With r2SCAN+rVV10, we obtain for the reaction As-As + HF → As-F + H-As of one molecule with one As-As bond in non-crystalline As2Se3 (at one 2.51 Å bond picked as typical, with the attacked As bonded to 2 Se and 1 As, and the leaving As to 2 Se and 1 As at angles of 94° and 101° to the bond, before the molecule comes) (remark: a learned potential made the glass) a Bader charge on the attacked As atom of 0.32 e and a Bader charge on the leaving As atom of 0.37 e.